| compound | space group | system | method | formation energy [eV per atom] |
|---|---|---|---|---|
| hexagonal WSc$_{2}$B$_{6}$ | P6$_{3}$/mmc, No. 194 | - | GGA-PBE | -0.81 |
| monoclinic HgPdCs$_{4}$Sb$_{2}$ | C2/m, No. 12 | - | r²SCAN | -0.54 |
| marcasite-type MnSb2 | Pnnm | no spin | r²SCAN | 0.26 |
| trigonal ordered KNa$_{0.5}$Li$_{0.5}$BeF$_{4}$ | P-3m1, No. 164 | - | r²SCAN | -3.27 |
| orthorhombic WTlSe$_{2}$Cl | Pca2$_{1}$, No. 29 | - | r²SCAN | -0.82 |
| tetragonal Au$_{2}$KGeTe$_{4}$ | I-42m, No. 121 | - | r²SCAN | -0.26 |
| Ge5B2O7Te6 | P1 | - | GGA-PBE | -1.04 |
| orthorhombic ZrNiS$_{2}$ | Pnma, No. 62 | - | r²SCAN | -1.37 |